Relaxed structures from a DFT study of Zn substituting for Al at the (211) twin boundary in θ-CuAl2

They can include metastable forms and reference structures, such as a clean host or a free molecule. Learned potentials proposed many of the starting structures, and made any amorphous part.

A periodic cell (Al95Cu48Zn), relaxed in r2SCAN with the first 24 atoms held:
144
Lattice="6.8402 -4.8015 0 1.689 9.603 0 0 0 28.1067" pbc="T T T"
Cu 1.464 2.077 0.713
Cu 2.308 6.878 0.713
Al 4.456 -0.753 1.02
Al 5.3 4.048 1.02
Al 5.98 -3.622 1.318
Al 6.825 1.18 1.318
Al 1.536 -0.371 1.495
Al 2.381 4.43 1.495
Al 3.8 1.877 1.702
Al 4.644 6.678 1.702
Cu 6.787 -1.255 1.821
Cu 7.631 3.546 1.821
Cu 1.587 2.341 26.371
Cu 2.431 7.142 26.371
Al 5.429 0.671 26.752
Al 6.273 5.473 26.752
Al 0.71 0.084 27.033
Al 1.554 4.885 27.033
Al 2.979 -1.721 27.088
Al 3.823 3.08 27.088
Al 6.177 -1.979 27.387
Al 7.022 2.823 27.387
Cu 3.087 0.707 27.653
Cu 3.932 5.509 27.653
Cu 5.322 0.29 3.059
Cu 6.167 5.091 3.058
Al 1.452 2.048 3.265
Al 2.297 6.85 3.266
Al 5.308 -2.195 3.71
Al 2.999 -0.58 3.679
Al 6.153 2.607 3.711
Al 3.843 4.222 3.678
Al 7.63 -0.095 4.011
Al 8.475 4.707 4.011
Cu 3.8 1.751 4.242
Cu 4.645 6.552 4.241
Cu 2.286 3.205 5.407
Cu 3.132 8.007 5.406
Al 5.291 0.212 5.615
Al 6.136 5.015 5.615
Al 6.788 -2.446 5.936
Al 7.634 2.357 5.936
Al 2.303 0.738 6.063
Al 3.147 5.54 6.06
Al 3.8 -1.908 6.356
Al 4.643 2.895 6.355
Cu 7.633 -0.12 6.566
Cu 8.479 4.682 6.568
Cu 5.289 -3.456 7.741
Cu 6.133 1.351 7.735
Al 2.284 3.132 7.963
Al 3.13 7.934 7.962
Al 3.788 0.49 8.296
Al 4.628 5.292 8.296
Al 6.116 -1.126 8.354
Al 6.965 3.674 8.362
Al 0.8 0.999 8.7
Al 1.642 5.804 8.694
Cu 3.782 -1.983 8.905
Cu 4.629 2.827 8.904
Cu 2.296 -0.54 10.108
Cu 3.131 4.27 10.096
Al 5.274 -3.512 10.28
Al 6.125 1.307 10.271
Al 0.803 3.397 10.54
Al 1.645 8.196 10.554
Al 3.166 1.796 10.743
Al 4.011 6.586 10.761
Al 4.629 -0.807 11.025
Al 5.435 3.987 11.06
Cu 1.63 5.717 11.24
Cu 0.795 0.909 11.254
Cu 6.122 -2.334 12.312
Cu 6.958 2.458 12.325
Al 2.278 -0.675 12.691
Zn 3.1 4.117 12.731
Al 7.027 -0.089 12.989
Al 4.704 1.75 13.035
Al 7.858 4.719 12.993
Al 5.579 6.522 13.032
Al 1.546 1.989 13.318
Al 2.387 6.756 13.319
Cu 4.627 -0.696 13.59
Cu 5.489 4.1 13.615
Cu 6.244 -2.078 14.76
Cu 7.097 2.719 14.772
Al 3.252 0.754 15.073
Al 4.108 5.549 15.075
Al 1.731 3.616 15.373
Al 2.587 8.414 15.356
Al 6.176 0.368 15.549
Al 7.018 5.171 15.552
Al 3.909 -1.875 15.754
Al 4.758 2.92 15.762
Cu 0.917 1.248 15.869
Cu 1.774 6.052 15.871
Cu 2.382 -0.29 17.111
Cu 3.229 4.509 17.112
Al 6.253 -2.047 17.312
Al 7.102 2.749 17.321
Al 4.708 0.581 17.729
Al 5.55 5.382 17.734
Al 2.395 2.192 17.758
Al 3.24 6.996 17.759
Al 0.07 0.093 18.061
Al 0.918 4.893 18.065
Cu 3.904 -1.748 18.296
Cu 4.75 3.051 18.299
Cu 5.416 -3.202 19.461
Cu 6.261 1.597 19.464
Al 2.407 -0.211 19.666
Al 3.253 4.59 19.666
Al 0.914 2.446 19.989
Al 1.759 7.247 19.987
Al 5.398 -0.737 20.116
Al 6.244 4.065 20.116
Al 3.903 1.906 20.41
Al 4.747 6.709 20.409
Cu 0.065 0.12 20.618
Cu 0.91 4.921 20.621
Cu 2.41 3.451 21.789
Cu 3.253 8.252 21.788
Al 5.416 -3.129 22.018
Al 6.261 1.671 22.02
Al 3.911 -0.493 22.355
Al 1.576 1.124 22.408
Al 4.757 4.309 22.355
Al 2.422 5.925 22.407
Al 6.904 -0.998 22.757
Al 7.747 3.806 22.756
Cu 3.916 1.977 22.96
Cu 4.76 6.779 22.959
Cu 5.404 0.538 24.168
Cu 6.248 5.34 24.168
Al 2.416 3.504 24.323
Al 3.261 8.306 24.323
Al 6.899 -3.392 24.604
Al 7.743 1.41 24.604
Al 4.526 -1.79 24.815
Al 5.371 3.012 24.815
Al 3.072 0.806 25.087
Al 3.918 5.608 25.088
Cu 6.908 -0.91 25.31
Cu 7.752 3.892 25.31

A periodic cell (Al95Cu48Zn), relaxed in r2SCAN with the first 24 atoms held:
144
Lattice="6.8402 -4.8015 0 1.689 9.603 0 0 0 28.1067" pbc="T T T"
Cu 1.464 2.077 0.713
Cu 2.308 6.878 0.713
Al 4.456 -0.753 1.02
Al 5.3 4.048 1.02
Al 5.98 -3.622 1.318
Al 6.825 1.18 1.318
Al 1.536 -0.371 1.495
Al 2.381 4.43 1.495
Al 3.8 1.877 1.702
Al 4.644 6.678 1.702
Cu 6.787 -1.255 1.821
Cu 7.631 3.546 1.821
Cu 1.587 2.341 26.371
Cu 2.431 7.142 26.371
Al 5.429 0.671 26.752
Al 6.273 5.473 26.752
Al 0.71 0.084 27.033
Al 1.554 4.885 27.033
Al 2.979 -1.721 27.088
Al 3.823 3.08 27.088
Al 6.177 -1.979 27.387
Al 7.022 2.823 27.387
Cu 3.087 0.707 27.653
Cu 3.932 5.509 27.653
Cu 5.325 0.289 3.059
Cu 6.169 5.091 3.059
Al 1.454 2.047 3.265
Al 2.299 6.85 3.266
Al 5.312 -2.196 3.711
Al 3.002 -0.581 3.678
Al 6.157 2.606 3.711
Al 3.847 4.22 3.677
Al 7.635 -0.097 4.011
Al 8.479 4.704 4.011
Cu 3.805 1.749 4.241
Cu 4.649 6.55 4.243
Cu 2.294 3.202 5.407
Cu 3.138 8.004 5.408
Al 5.298 0.211 5.615
Al 6.143 5.012 5.616
Al 6.797 -2.447 5.934
Al 7.641 2.355 5.934
Al 2.312 0.736 6.063
Al 3.155 5.537 6.063
Al 3.807 -1.909 6.355
Al 4.651 2.892 6.355
Cu 7.643 -0.123 6.565
Cu 8.488 4.68 6.567
Cu 5.301 -3.453 7.735
Cu 6.145 1.347 7.735
Al 2.294 3.129 7.962
Al 3.139 7.931 7.965
Al 3.797 0.488 8.296
Al 4.643 5.29 8.296
Al 6.132 -1.129 8.359
Al 6.976 3.673 8.356
Al 0.81 0.996 8.7
Al 1.655 5.796 8.697
Cu 3.793 -1.982 8.904
Cu 4.638 2.818 8.905
Cu 2.307 -0.539 10.112
Cu 3.149 4.26 10.107
Al 5.293 -3.503 10.272
Al 6.137 1.291 10.268
Al 1.659 8.191 10.548
Al 0.812 3.388 10.555
Al 3.186 1.786 10.768
Al 4.026 6.588 10.759
Al 4.637 -0.812 11.034
Al 5.482 3.989 11.025
Cu 0.803 0.908 11.257
Cu 1.647 5.707 11.254
Cu 6.119 -2.346 12.323
Cu 6.969 2.456 12.308
Al 2.28 -0.67 12.696
Al 3.127 4.129 12.688
Al 7 -0.084 12.983
Al 4.736 1.727 13.05
Al 7.851 4.714 12.981
Al 5.567 6.522 13.04
Al 1.534 1.98 13.332
Al 2.388 6.774 13.328
Cu 4.617 -0.708 13.601
Cu 5.475 4.094 13.58
Cu 7.107 2.732 14.745
Cu 6.239 -2.07 14.772
Al 3.251 0.759 15.082
Al 4.099 5.512 15.078
Al 1.733 3.621 15.372
Al 2.575 8.425 15.364
Al 6.157 0.393 15.542
Al 7.008 5.17 15.543
Zn 4.747 2.903 15.736
Al 3.892 -1.889 15.755
Cu 0.916 1.26 15.877
Cu 1.761 6.055 15.869
Cu 2.373 -0.288 17.114
Cu 3.212 4.514 17.124
Al 6.24 -2.041 17.318
Al 7.061 2.754 17.296
Al 4.695 0.587 17.736
Al 5.537 5.38 17.732
Al 2.388 2.2 17.766
Al 3.227 6.997 17.758
Al 0.055 0.088 18.059
Al 0.905 4.903 18.063
Cu 3.892 -1.748 18.296
Cu 4.729 3.056 18.306
Cu 5.405 -3.202 19.459
Cu 6.25 1.603 19.46
Al 2.396 -0.21 19.667
Al 3.239 4.595 19.669
Al 0.902 2.448 19.988
Al 1.748 7.249 19.985
Al 5.388 -0.735 20.114
Al 6.23 4.066 20.113
Al 3.89 1.908 20.408
Al 4.737 6.71 20.409
Cu 0.054 0.12 20.617
Cu 0.898 4.925 20.621
Cu 2.4 3.452 21.789
Cu 3.245 8.254 21.788
Al 5.408 -3.129 22.017
Al 6.252 1.674 22.017
Al 3.902 -0.491 22.355
Al 1.569 1.125 22.406
Al 4.748 4.311 22.356
Al 2.415 5.928 22.406
Al 6.896 -0.996 22.757
Al 7.74 3.806 22.756
Cu 3.908 1.978 22.959
Cu 4.753 6.78 22.959
Cu 5.399 0.54 24.167
Cu 6.245 5.341 24.168
Al 2.411 3.505 24.323
Al 3.256 8.307 24.323
Al 6.896 -3.391 24.605
Al 7.739 1.411 24.605
Al 4.523 -1.789 24.813
Al 5.367 3.013 24.814
Al 3.069 0.806 25.088
Al 3.915 5.606 25.088
Cu 6.905 -0.909 25.31
Cu 7.749 3.893 25.311

A periodic cell (Al95Cu48Zn), relaxed in r2SCAN with the first 24 atoms held:
144
Lattice="6.8402 -4.8015 0 1.689 9.603 0 0 0 28.1067" pbc="T T T"
Cu 1.464 2.077 0.713
Cu 2.308 6.878 0.713
Al 4.456 -0.753 1.02
Al 5.3 4.048 1.02
Al 5.98 -3.622 1.318
Al 6.825 1.18 1.318
Al 1.536 -0.371 1.495
Al 2.381 4.43 1.495
Al 3.8 1.877 1.702
Al 4.644 6.678 1.702
Cu 6.787 -1.255 1.821
Cu 7.631 3.546 1.821
Cu 1.587 2.341 26.371
Cu 2.431 7.142 26.371
Al 5.429 0.671 26.752
Al 6.273 5.473 26.752
Al 0.71 0.084 27.033
Al 1.554 4.885 27.033
Al 2.979 -1.721 27.088
Al 3.823 3.08 27.088
Al 6.177 -1.979 27.387
Al 7.022 2.823 27.387
Cu 3.087 0.707 27.653
Cu 3.932 5.509 27.653
Cu 5.324 0.29 3.06
Cu 6.167 5.091 3.059
Al 1.454 2.049 3.266
Al 2.297 6.851 3.266
Al 5.31 -2.195 3.71
Al 3 -0.579 3.68
Al 6.154 2.607 3.711
Al 3.843 4.222 3.679
Al 7.634 -0.096 4.013
Al 8.476 4.707 4.011
Cu 3.803 1.749 4.245
Cu 4.647 6.553 4.243
Cu 2.291 3.204 5.411
Cu 3.135 8.008 5.407
Al 5.296 0.209 5.617
Al 6.139 5.014 5.617
Al 6.79 -2.444 5.935
Al 7.637 2.355 5.936
Al 2.305 0.741 6.07
Al 3.15 5.54 6.063
Al 3.805 -1.908 6.356
Al 4.649 2.891 6.358
Cu 7.639 -0.123 6.572
Cu 8.483 4.683 6.568
Cu 5.298 -3.451 7.738
Cu 6.141 1.341 7.74
Al 2.289 3.13 7.971
Al 3.136 7.932 7.96
Al 3.795 0.484 8.296
Al 4.639 5.289 8.291
Al 6.139 -1.133 8.379
Al 6.967 3.672 8.353
Al 0.803 0.998 8.707
Al 1.654 5.797 8.702
Cu 3.79 -1.982 8.903
Cu 4.631 2.815 8.903
Cu 2.298 -0.545 10.108
Cu 3.161 4.271 10.104
Al 5.287 -3.513 10.271
Al 6.13 1.285 10.269
Zn 0.832 3.361 10.544
Al 1.645 8.179 10.543
Al 3.164 1.787 10.752
Al 4.021 6.586 10.755
Al 4.626 -0.822 11.031
Al 5.476 3.98 11.028
Cu 1.648 5.705 11.248
Cu 0.788 0.879 11.262
Cu 6.11 -2.367 12.314
Cu 6.958 2.439 12.314
Al 2.269 -0.688 12.695
Al 3.116 4.12 12.682
Al 6.999 -0.113 12.953
Al 4.72 1.708 13.024
Al 7.839 4.695 12.98
Al 5.568 6.51 13.025
Al 1.525 1.965 13.321
Al 2.364 6.761 13.331
Cu 4.617 -0.72 13.588
Cu 5.457 4.081 13.591
Cu 6.242 -2.08 14.761
Cu 7.086 2.723 14.763
Al 3.247 0.742 15.065
Al 4.091 5.545 15.066
Al 1.729 3.619 15.354
Al 2.572 8.42 15.361
Al 6.168 0.37 15.527
Al 7.011 5.171 15.54
Al 3.901 -1.887 15.749
Al 4.746 2.913 15.75
Cu 0.917 1.253 15.871
Cu 1.761 6.053 15.872
Cu 2.378 -0.293 17.108
Cu 3.222 4.507 17.107
Al 6.247 -2.047 17.312
Al 7.092 2.753 17.314
Al 4.706 0.575 17.721
Al 5.546 5.378 17.727
Al 2.389 2.191 17.757
Al 3.234 6.993 17.756
Al 0.066 0.092 18.06
Al 0.91 4.894 18.06
Cu 3.898 -1.753 18.291
Cu 4.742 3.048 18.291
Cu 5.41 -3.205 19.458
Cu 6.254 1.596 19.458
Al 2.403 -0.215 19.663
Al 3.247 4.587 19.663
Al 0.909 2.445 19.986
Al 1.753 7.246 19.984
Al 5.393 -0.739 20.11
Al 6.237 4.062 20.111
Al 3.898 1.903 20.407
Al 4.742 6.705 20.406
Cu 0.06 0.118 20.617
Cu 0.905 4.92 20.617
Cu 2.407 3.449 21.787
Cu 3.25 8.25 21.786
Al 5.411 -3.131 22.015
Al 6.257 1.671 22.015
Al 3.909 -0.495 22.352
Al 1.574 1.123 22.404
Al 4.754 4.307 22.353
Al 2.417 5.924 22.405
Al 6.901 -0.998 22.755
Al 7.744 3.803 22.755
Cu 3.912 1.975 22.957
Cu 4.756 6.777 22.957
Cu 5.402 0.537 24.166
Cu 6.246 5.339 24.167
Al 2.415 3.503 24.322
Al 3.258 8.303 24.322
Al 6.898 -3.393 24.603
Al 7.742 1.409 24.604
Al 4.524 -1.791 24.814
Al 5.37 3.011 24.813
Al 3.071 0.804 25.087
Al 3.916 5.606 25.088
Cu 6.906 -0.911 25.31
Cu 7.751 3.892 25.31

A periodic cell (Al95Cu48Zn), relaxed in r2SCAN with the first 24 atoms held:
144
Lattice="6.8402 -4.8015 0 1.689 9.603 0 0 0 28.1067" pbc="T T T"
Cu 1.464 2.077 0.713
Cu 2.308 6.878 0.713
Al 4.456 -0.753 1.02
Al 5.3 4.048 1.02
Al 5.98 -3.622 1.318
Al 6.825 1.18 1.318
Al 1.536 -0.371 1.495
Al 2.381 4.43 1.495
Al 3.8 1.877 1.702
Al 4.644 6.678 1.702
Cu 6.787 -1.255 1.821
Cu 7.631 3.546 1.821
Cu 1.587 2.341 26.371
Cu 2.431 7.142 26.371
Al 5.429 0.671 26.752
Al 6.273 5.473 26.752
Al 0.71 0.084 27.033
Al 1.554 4.885 27.033
Al 2.979 -1.721 27.088
Al 3.823 3.08 27.088
Al 6.177 -1.979 27.387
Al 7.022 2.823 27.387
Cu 3.087 0.707 27.653
Cu 3.932 5.509 27.653
Cu 5.324 0.291 3.06
Cu 6.168 5.093 3.058
Al 1.454 2.05 3.266
Al 2.299 6.852 3.267
Al 5.311 -2.194 3.712
Al 3 -0.578 3.678
Al 6.155 2.608 3.711
Al 3.845 4.223 3.678
Al 7.633 -0.095 4.011
Al 8.478 4.708 4.011
Cu 3.803 1.751 4.245
Cu 4.647 6.554 4.242
Cu 2.292 3.206 5.409
Cu 3.137 8.011 5.408
Al 5.295 0.212 5.617
Al 6.142 5.018 5.615
Al 6.796 -2.444 5.937
Al 7.638 2.359 5.935
Al 2.315 0.74 6.077
Al 3.151 5.544 6.061
Al 3.805 -1.906 6.356
Al 4.65 2.898 6.356
Cu 7.639 -0.117 6.567
Cu 8.486 4.685 6.567
Cu 5.299 -3.449 7.736
Cu 6.138 1.35 7.736
Al 2.294 3.134 7.965
Al 3.139 7.933 7.963
Al 3.791 0.503 8.329
Al 4.639 5.299 8.291
Al 6.128 -1.123 8.36
Al 6.972 3.677 8.355
Al 0.809 0.994 8.703
Al 1.651 5.8 8.698
Cu 3.791 -1.978 8.904
Cu 4.641 2.836 8.897
Cu 2.291 -0.554 10.113
Cu 3.153 4.273 10.099
Al 5.288 -3.503 10.269
Al 6.13 1.299 10.264
Al 0.825 3.373 10.547
Al 1.649 8.181 10.548
Zn 3.176 1.791 10.774
Al 4.024 6.587 10.762
Al 4.625 -0.807 11.029
Al 5.477 3.989 11.026
Cu 0.784 0.888 11.253
Cu 1.64 5.699 11.252
Cu 6.121 -2.346 12.31
Cu 6.959 2.449 12.313
Al 2.268 -0.683 12.691
Al 3.12 4.119 12.682
Al 7 -0.094 12.979
Al 4.723 1.717 13.034
Al 7.839 4.709 12.98
Al 5.575 6.515 13.03
Al 1.535 1.968 13.315
Al 2.37 6.767 13.329
Cu 4.615 -0.712 13.588
Cu 5.459 4.085 13.592
Cu 6.235 -2.085 14.76
Cu 7.078 2.714 14.761
Al 3.241 0.743 15.063
Al 4.088 5.545 15.065
Al 1.721 3.615 15.358
Al 2.566 8.416 15.364
Al 6.161 0.364 15.54
Al 7.005 5.167 15.541
Al 3.898 -1.885 15.751
Al 4.742 2.914 15.752
Cu 0.911 1.249 15.869
Cu 1.756 6.049 15.87
Cu 2.374 -0.294 17.107
Cu 3.218 4.506 17.106
Al 6.244 -2.051 17.313
Al 7.088 2.749 17.313
Al 4.699 0.574 17.727
Al 5.542 5.377 17.728
Al 2.384 2.19 17.756
Al 3.23 6.99 17.757
Al 0.062 0.088 18.061
Al 0.907 4.889 18.061
Cu 3.894 -1.755 18.292
Cu 4.739 3.046 18.291
Cu 5.408 -3.207 19.459
Cu 6.252 1.594 19.459
Al 2.399 -0.216 19.663
Al 3.244 4.585 19.662
Al 0.907 2.442 19.987
Al 1.752 7.244 19.985
Al 5.392 -0.742 20.111
Al 6.235 4.061 20.111
Al 3.895 1.902 20.407
Al 4.739 6.702 20.407
Cu 0.059 0.116 20.617
Cu 0.904 4.918 20.618
Cu 2.405 3.448 21.787
Cu 3.249 8.249 21.787
Al 5.411 -3.133 22.015
Al 6.256 1.67 22.016
Al 3.908 -0.495 22.353
Al 1.572 1.121 22.405
Al 4.753 4.306 22.354
Al 2.418 5.922 22.405
Al 6.899 -1 22.755
Al 7.744 3.803 22.756
Cu 3.911 1.974 22.958
Cu 4.756 6.776 22.957
Cu 5.402 0.537 24.167
Cu 6.246 5.338 24.167
Al 2.414 3.503 24.322
Al 3.258 8.303 24.321
Al 6.897 -3.393 24.604
Al 7.742 1.409 24.604
Al 4.524 -1.791 24.814
Al 5.369 3.01 24.813
Al 3.071 0.803 25.087
Al 3.916 5.605 25.088
Cu 6.906 -0.911 25.31
Cu 7.751 3.891 25.31

A slab (Al95Cu48Zn), relaxed in r2SCAN with the first 24 atoms held:
144
Lattice="6.8402 -4.8015 0 1.689 9.603 0 0 0 39.64" pbc="T T F"
Cu 1.571 2.317 17.955
Cu 2.416 7.118 17.955
Al 5.417 0.649 18.338
Al 6.262 5.45 18.338
Al 0.703 0.057 18.611
Al 1.547 4.858 18.611
Al 2.96 -1.743 18.666
Al 3.805 3.059 18.666
Al 6.166 -2.003 18.966
Al 7.01 2.799 18.966
Cu 3.075 0.682 19.226
Cu 3.92 5.484 19.226
Cu 1.445 2.041 20.403
Cu 2.289 6.843 20.403
Al 4.431 -0.789 20.708
Al 5.276 4.013 20.708
Al 5.963 -3.666 20.989
Al 6.808 1.135 20.989
Al 1.511 -0.405 21.178
Al 2.356 4.396 21.178
Al 3.778 1.839 21.382
Al 4.623 6.64 21.382
Cu 6.763 -1.296 21.505
Cu 7.607 3.505 21.505
Cu 6.271 -1.975 6.477
Cu 7.116 2.826 6.476
Al 3.359 1.126 6.884
Al 4.204 5.928 6.884
Al 6.203 0.475 6.981
Al 7.048 5.276 6.981
Al 1.706 3.533 7.053
Al 2.55 8.335 7.053
Al 4.051 -1.526 7.245
Al 4.896 3.276 7.244
Cu 0.911 1.218 7.472
Cu 1.756 6.02 7.472
Cu 2.389 -0.259 8.72
Cu 3.234 4.542 8.72
Al 6.266 -2.083 8.968
Al 7.11 2.718 8.967
Al 4.765 0.567 9.3
Al 5.609 5.369 9.3
Al 2.395 2.202 9.424
Al 3.24 7.003 9.424
Al 0.068 0.074 9.654
Al 0.913 4.875 9.653
Cu 3.916 -1.747 9.847
Cu 4.76 3.054 9.846
Cu 5.395 -3.219 11.071
Cu 6.24 1.582 11.071
Al 2.408 -0.238 11.268
Al 3.253 4.563 11.268
Al 0.891 2.425 11.59
Al 1.736 7.226 11.59
Al 5.386 -0.747 11.685
Al 6.231 4.054 11.685
Al 3.903 1.904 11.992
Al 4.747 6.705 11.992
Cu 0.053 0.095 12.216
Cu 0.897 4.896 12.217
Cu 2.397 3.426 13.382
Cu 3.241 8.227 13.382
Al 5.398 -3.162 13.615
Al 6.243 1.64 13.615
Al 3.895 -0.515 13.93
Al 4.74 4.286 13.93
Al 1.565 1.102 13.999
Al 2.409 5.904 13.999
Al 6.888 -1.027 14.344
Al 7.733 3.774 14.344
Cu 3.903 1.956 14.551
Cu 4.747 6.757 14.552
Cu 5.386 0.509 15.748
Cu 6.231 5.31 15.748
Al 2.401 3.474 15.912
Al 3.245 8.275 15.912
Al 6.879 -3.412 16.192
Al 7.723 1.389 16.192
Al 4.513 -1.815 16.405
Al 5.357 2.987 16.405
Al 3.059 0.781 16.673
Al 3.903 5.582 16.673
Cu 6.894 -0.931 16.895
Cu 7.739 3.871 16.895
Cu 5.306 0.255 22.736
Cu 6.15 5.056 22.738
Al 1.435 2.011 22.947
Al 2.282 6.814 22.947
Al 5.288 -2.231 23.385
Al 2.982 -0.615 23.354
Al 6.131 2.57 23.384
Al 3.825 4.187 23.355
Al 7.614 -0.129 23.69
Al 8.458 4.672 23.691
Cu 3.783 1.711 23.921
Cu 4.628 6.513 23.924
Cu 2.274 3.172 25.082
Cu 3.118 7.976 25.083
Al 5.281 0.172 25.291
Al 6.127 4.975 25.292
Al 6.774 -2.478 25.615
Al 7.62 2.322 25.613
Al 2.283 0.707 25.735
Al 3.124 5.51 25.735
Al 3.785 -1.951 26.029
Al 4.629 2.848 26.026
Cu 7.62 -0.153 26.239
Cu 8.465 4.649 26.245
Cu 5.28 -3.491 27.423
Cu 6.127 1.315 27.417
Al 2.28 3.125 27.648
Al 3.127 7.932 27.649
Al 6.113 -1.156 28.038
Al 3.778 0.47 27.959
Al 6.958 3.643 28.045
Al 4.615 5.272 27.965
Al 0.789 0.985 28.378
Al 1.633 5.782 28.369
Cu 3.778 -2.002 28.568
Cu 4.624 2.803 28.562
Cu 2.295 -0.526 29.794
Cu 3.138 4.27 29.803
Al 5.297 -3.507 29.99
Al 6.135 1.295 29.989
Al 0.768 3.421 30.206
Al 1.618 8.229 30.212
Al 3.14 1.787 30.32
Al 3.991 6.59 30.335
Al 4.65 -0.867 30.665
Al 5.49 3.937 30.672
Cu 0.774 0.966 30.932
Cu 1.617 5.766 30.919
Cu 6.135 -2.354 32.166
Cu 6.977 2.436 32.176
Al 2.441 -0.261 32.387
Al 3.269 4.501 32.416
Al 6.983 -0.063 32.628
Al 7.787 4.754 32.592
Al 5.439 6.51 32.648
Al 4.579 1.715 32.66
Zn 1.789 2.409 32.719
Al 2.594 7.166 32.748
Cu 4.667 -0.723 33.151
Cu 5.504 4.062 33.16

A slab (Al95Cu48Zn), relaxed in r2SCAN with the first 24 atoms held:
144
Lattice="6.8402 -4.8015 0 1.689 9.603 0 0 0 39.64" pbc="T T F"
Cu 1.571 2.317 17.955
Cu 2.416 7.118 17.955
Al 5.417 0.649 18.338
Al 6.262 5.45 18.338
Al 0.703 0.057 18.611
Al 1.547 4.858 18.611
Al 2.96 -1.743 18.666
Al 3.805 3.059 18.666
Al 6.166 -2.003 18.966
Al 7.01 2.799 18.966
Cu 3.075 0.682 19.226
Cu 3.92 5.484 19.226
Cu 1.445 2.041 20.403
Cu 2.289 6.843 20.403
Al 4.431 -0.789 20.708
Al 5.276 4.013 20.708
Al 5.963 -3.666 20.989
Al 6.808 1.135 20.989
Al 1.511 -0.405 21.178
Al 2.356 4.396 21.178
Al 3.778 1.839 21.382
Al 4.623 6.64 21.382
Cu 6.763 -1.296 21.505
Cu 7.607 3.505 21.505
Cu 6.271 -1.975 6.477
Cu 7.116 2.827 6.477
Al 3.359 1.127 6.885
Al 4.203 5.929 6.884
Al 6.203 0.475 6.982
Al 7.047 5.277 6.981
Al 1.705 3.534 7.053
Al 2.55 8.336 7.054
Al 4.051 -1.525 7.245
Al 4.896 3.277 7.245
Cu 0.911 1.219 7.473
Cu 1.756 6.021 7.472
Cu 2.389 -0.259 8.72
Cu 3.234 4.543 8.72
Al 6.266 -2.082 8.968
Al 7.11 2.719 8.968
Al 4.765 0.568 9.301
Al 5.609 5.37 9.3
Al 2.396 2.202 9.425
Al 3.24 7.003 9.425
Al 0.068 0.074 9.654
Al 0.913 4.876 9.654
Cu 3.915 -1.747 9.847
Cu 4.76 3.055 9.847
Cu 5.395 -3.219 11.071
Cu 6.24 1.583 11.071
Al 2.409 -0.238 11.269
Al 3.253 4.564 11.269
Al 0.891 2.426 11.591
Al 1.736 7.227 11.59
Al 5.386 -0.747 11.686
Al 6.231 4.055 11.685
Al 3.903 1.905 11.992
Al 4.747 6.706 11.992
Cu 0.053 0.095 12.217
Cu 0.897 4.897 12.217
Cu 2.396 3.426 13.382
Cu 3.241 8.228 13.382
Al 5.398 -3.161 13.615
Al 6.243 1.641 13.615
Al 3.895 -0.515 13.93
Al 4.739 4.287 13.93
Al 1.565 1.103 13.999
Al 2.41 5.904 13.999
Al 6.888 -1.027 14.344
Al 7.733 3.775 14.344
Cu 3.902 1.956 14.552
Cu 4.747 6.757 14.552
Cu 5.386 0.509 15.748
Cu 6.231 5.311 15.748
Al 2.401 3.474 15.912
Al 3.245 8.275 15.912
Al 6.879 -3.412 16.192
Al 7.723 1.389 16.192
Al 4.513 -1.815 16.405
Al 5.357 2.987 16.405
Al 3.059 0.781 16.672
Al 3.904 5.582 16.673
Cu 6.894 -0.93 16.895
Cu 7.738 3.871 16.895
Cu 5.306 0.255 22.737
Cu 6.151 5.056 22.738
Al 1.436 2.012 22.947
Al 2.281 6.814 22.946
Al 5.288 -2.231 23.384
Al 2.981 -0.616 23.353
Al 6.133 2.57 23.384
Al 3.826 4.186 23.352
Al 7.615 -0.128 23.689
Al 8.461 4.672 23.689
Cu 3.783 1.712 23.923
Cu 4.628 6.512 23.924
Cu 2.274 3.176 25.08
Cu 3.12 7.974 25.084
Al 5.28 0.17 25.289
Al 6.129 4.974 25.292
Al 6.776 -2.481 25.611
Al 7.618 2.324 25.612
Al 2.279 0.709 25.733
Al 3.127 5.51 25.739
Al 3.787 -1.954 26.028
Al 4.63 2.848 26.024
Cu 7.619 -0.154 26.242
Cu 8.467 4.647 26.241
Cu 5.284 -3.491 27.419
Cu 6.126 1.311 27.417
Al 2.283 3.126 27.642
Al 3.129 7.929 27.647
Al 6.117 -1.162 28.04
Al 3.778 0.466 27.957
Al 6.956 3.643 28.036
Al 4.625 5.269 27.963
Al 0.795 0.98 28.371
Al 1.636 5.785 28.364
Cu 3.783 -2.004 28.566
Cu 4.621 2.796 28.56
Cu 2.301 -0.533 29.791
Cu 3.141 4.275 29.787
Al 5.306 -3.516 29.986
Al 6.138 1.291 29.983
Al 0.781 3.422 30.207
Al 1.619 8.231 30.214
Al 3.151 1.785 30.324
Al 4.005 6.583 30.34
Al 4.66 -0.872 30.664
Al 5.488 3.932 30.662
Cu 0.79 0.961 30.924
Cu 1.619 5.769 30.907
Cu 6.151 -2.363 32.16
Cu 6.975 2.436 32.164
Al 2.452 -0.305 32.384
Al 3.285 4.519 32.388
Al 6.954 -0.049 32.591
Al 4.597 1.689 32.644
Zn 7.794 4.751 32.621
Al 1.762 2.354 32.735
Al 5.458 6.486 32.654
Al 2.574 7.17 32.746
Cu 5.502 4.046 33.149
Cu 4.674 -0.756 33.153
